| compound | space group | system | functional | result |
|---|---|---|---|---|
| Ag$_5$CoSn$_2$ | No. 160 | - | PBEsol | mass density 10.10 g cm⁻³; average nearest-neighbor distance 2.742 Å; lattice parameter a 4.590 Å; c-axis length 22.59 Å; mean bond length between the Co site and its 8 nearest neighbours 2.756 Å |
| Cu$_2$Ta | No. 71 | - | PBEsol | mass density 12.63 g cm⁻³; average nearest-neighbor distance 2.586 Å; lattice parameter a 2.644 Å; lattice parameter b 3.914 Å; c-axis length 7.825 Å; mean bond length between the Ta site and its 12 nearest neighbours 2.677 Å |
| Lu4Sb2BiAs | R3m | R3m order with 30% unlike pairs | r²SCAN | mass density 9.420 g cm⁻³; average nearest-neighbor distance 2.973 Å; lattice parameter a 4.229 Å; c-axis length 83.81 Å |
| GeIr$_2$SiSr$_2$ | No. 99 | - | r²SCAN | mass density 7.324 g cm⁻³; average nearest-neighbor distance 2.684 Å; lattice parameter a 4.133 Å; c-axis length 8.765 Å; mean bond length between the Ir site and its 4 nearest neighbours 2.435 Å |